At the r²SCAN level, the 99Ru Mössbauer spectrum of Ru3Rh3Pt (P6_3/m) shows a Ru IS vs. Ru metal of -0.13 mm/s, a nuclear quadrupole coupling constant of ruthenium of -0.07 mm/s, a zz component of the Ru electric-field-gradient tensor in its principal axis system of -0.90 ×10²¹ V/m² and an EFG asymmetry parameter η at the Ru site of 0.58.
At the r2SCAN shifted to the HSE06 gap level, lanthanum mononitride (Pmmn) shows a long-wavelength index of refraction of 2.99, an electronic contribution to the dielectric constant of 8.96, a RI at 589 nm of 2.82, an optical anisotropy Δn in the long-wavelength limit of 0.154, a birefringence at 589 nm of 0.146 and an energy at which direct absorption first reaches 1 per micrometre of 1.11 eV.
At the r2SCAN+rVV10 level, Ba3La3MgTe8 (R-3m) shows a perceptual lightness L* of 55, a color coordinate a* of -2, a b* (CIELAB color) of -8 and a C*ab of 8.
At the r²SCAN level, Rh2IrGa4 (Cmmm) shows a shear modulus G of 67.1 GPa, a Young's modulus of 180 GPa, a Poisson ratio (ν) of 0.34, a D_calc of 10.8 g/cm3, a bulk modulus of elasticity of 184 GPa and a universal anisotropy factor AU of 0.74.
According to r²SCAN, CuSnVS4 (Imma) has a zz component of the V electric-field-gradient tensor in its principal axis system of -6.85 ×10²¹ V/m², an EFG asymmetry parameter η at the V site of 0.47, an absolute value of the nuclear quadrupole coupling constant of vanadium of 8.62 MHz and a highest nuclear quadrupole resonance frequency of vanadium of 1.80 MHz.
At the r2SCAN+rVV10 level, CoOs(NH3)6(SCN)6 (P-1) shows a per-atom electron population of the occupied N(2p) states of 3.9, a nitrogen 2p band centre (filled states only, valence band top at zero) of -5.64 eV, a per-atom electron population of the occupied H(1s) states of 0.4, a hydrogen 1s band centre (filled states only, valence band top at zero) of -8.07 eV, a per-atom electron population of the occupied S(3p) states of 4.2 and a sulfur 3p band centre (filled states only, valence band top at zero) of -3.72 eV.
According to r²SCAN, Rh2GeAs (P21/m) has a reflectivity (450 nm) of 48 %, a reflectivity (550 nm) of 54 %, a reflectivity (633 nm) of 52 % and a reflectivity (650 nm) of 51 %.
According to r²SCAN, SrNi5Sn3 (Cmcm) has an absorptive part of the interband relative permittivity at 0.5 eV of 75, an absorptive part of the interband relative permittivity at 0.75 eV of 52, an absorptive part of the interband relative permittivity at 1 eV of 38, an absorptive part of the interband relative permittivity at 1.25 eV of 28, an absorptive part of the interband relative permittivity at 1.5 eV of 19 and an absorptive part of the interband relative permittivity at 2 eV of 13.
According to r²SCAN, Ni8Ge2B3 (Pmmn) has a Drude plasma energy ħΩ_p of 2.80 eV, an RMS Fermi velocity of 3.54 ×10⁵ m/s, a ρλ of 23.5 ×10⁻¹⁶ Ω m², a smallest principal plasma frequency of 2.51 eV, a largest principal value of ωp of 3.05 eV and a ρ × λ (best axis) of 19.7 ×10⁻¹⁶ Ω m².
According to r²SCAN, CuAu2Zn8 (C2/m) has a ΔEf of -0.11 eV per atom.
According to r2SCAN+rVV10, Ca3InBi2N (Immm) has a mean imaginary part of the interband dielectric function from 800 to 2500 nm of 8.2.
At the r²SCAN level, Nd2Ti3O8Cl2 (Pbcn) shows a DOS effective mass md* of the conduction band of 12 m0, a CB effective density of states at room temperature of 1.1e+21 cm⁻³, a ΔE to next CB of 0.00 eV, a valence-band hole effective mass of 2.1 m0, a density of states effective mass of holes of 2.4 m0 and an effective density of states in the valence band at room temperature of 9.3e+19 cm⁻³.
At the r²SCAN level, LiNpF4 (C2/c) shows a DOS effective mass md* of the conduction band of 35 m0, a CB effective density of states at room temperature of 5.1e+21 cm⁻³, an E(next same-spin CB) − E(lowest CB) of 0.04 eV and a spacing between the uppermost valence band and the next one of like spin of 0.00 eV.
According to HSE06, LiAgHgBr4 (Imma) has a calculated lowest direct bandgap of 1.93 eV, a calculated band gap including spin-orbit coupling of 1.89 eV and a calculated direct gap Eg,dir with spin-orbit coupling included of 1.89 eV.
At the r2SCAN+rVV10 level, C13H14CdCl2N2 (P2/c) shows a convex hull distance ΔE_hull of 133 meV/atom, an atomisation energy per atom of 4.78 eV per atom and a D_calc of 1.98 g/cm3.
According to r2SCAN + SOC, Bi3InO7 (C222_1) has a SOC-induced valence-band spin splitting of 1 meV and a spin splitting ΔCB of 17 meV.